Simulation summary

r2SCAN predicts that Mg₂SnS₃O (Cm) has a minimum optical phonon frequency ω_min at the Γ point (imaginary modes negative) of 85.34 cm-1.
r2SCAN gives BaSrTa2O6 (P4/mmm) a volume of 13.4 Å³/atom.
PET-OMat-S (machine-learned potential) predicts that MgTi₂Mo (P4/mmm) (remark: without LO-TO splitting) has a top zone-centre optical mode of 280 cm-1.
PET-OMAD-S (machine-learned potential) gives NbAuAl (I4mm) a C44 of 96.46 GPa, a VRH Poisson's ratio of 0.348, a polycrystalline P-wave velocity of 4.593 km s⁻¹, a speed of sound (shear waves, polycrystal) of 2.218 km s⁻¹ and an elastic Debye temperature θ_D of 292.8 K.